First-principles data

1. Zn2Hg3CdS6 (space group P3m1), substitutional B impurity at the Zn site (site 2 of 2), 1 in 6: DFT-HSE06 computed largest gap near E_F 1.011 eV, computed HOMO-LUMO energy gap ΔE_HL 0.000 eV
2. In2BiSbTe6 (space group Pm, monoclinic), two-dimensional crystal, thickness 1 layer: r²SCAN+D3(BJ) mean NN distance 2.966 Å, vertical distance between the top and bottom atoms 7.189 Å, cell parameter a 4.291 Å, unit-cell parameter b 7.417 Å
3. W2TiSiC4 (space group P3m1): DFT-HSE06 computed band gap 0.00 eV
4. Hf4TaSe10 (space group P-3m1), As substituting for Se (site 1 of 5), 1 in 40: HSE06+D3(BJ) near-Fermi-level density of states (DOS, window half-width ≈ 0.4 eV) 0.168 states/eV per atom
5. Sn2HfSiO8 (space group Immm, orthorhombic), point defect Hf(Sn)[0], 24-atom cell, chemical potentials of the pure elements: DFT (LDA) (remark: doubtful: it includes the strain energy of another functional's geometry) defect formation enthalpy ΔH_f -5.21 eV
6. L12 Cu3Al: WC near-Fermi-level density of states (DOS, window half-width ≈ 0.4 eV) 0.298 states/eV per atom
7. AlCoHf(10-10) (space group P-62m, hexagonal), d_slab = 17.7 Å: DFT-PBEsol surface energy per unit area 2.43 J m-2
8. SiBiTe3 (space group R-3, rhombohedral), two-dimensional crystal, N = 2 layers: sX-LDA electron affinity χ 4.20 eV
9. WTi2SiC4 (space group P3m1), Cr substituting for W, 1 in 4: r²SCAN+rVV10 (remark: doubtful: the average over energy may be far from the value at the Fermi level itself, and can even change the other way) near-Fermi-level density of states (DOS, window half-width ≈ 0.4 eV) 0.240 states/eV per atom, spin polarisation in the vicinity of the Fermi level -7.44 %
10. TaW3Mo8 (space group Immm): DFT-PBEsol Θ_D (elastic) 416.1 K
11. AlAuTa2(100) (space group I4/mmm, tetragonal), d_slab = 3.9 Å: vdW-DF3-opt1 near-Fermi-level density of states (DOS, window half-width ≈ 0.2 eV) 1.064 states/eV per atom
12. Mo2V (space group Cmcm, orthorhombic), point defect Mo(V)[0], 36-site supercell, μ_Mo at the Mo-rich limit: DFT-PBEsol defect formation enthalpy ΔH_f -0.11 eV
13. AlGa2Mn3(100) (space group Cmmm, orthorhombic), d_slab = 7.6 Å: HISS (remark: doubtful: it includes the strain energy of another functional's geometry) surface energy per unit area 0.69 J m-2
14. Al4N2PAs (space group P3m1), neutral Li interstitial, 32-atom cell: DFT-PBEsol near-Fermi-level density of states (DOS, window half-width ≈ 0.4 eV) 0.135 states/eV per atom
15. Be2Zn2STe3 (space group P-4m2), neutral Te-on-Be antisite, 32-atom cell: DFT-r2SCAN avg. 1NN radial relaxation around the defect (+ outward, − inward) 0.486 Å, largest host-atom relaxation distance 0.505 Å
16. copper(I) tetracyanoborate (space group P-43m, cubic), point defect Sn(B), substitution level 1/4: DFT-r2SCAN cell parameter a 5.520 Å, average distance from the impurity site to the 4 nearest atoms 2.081 Å, relative change in volume per atom 7.679 %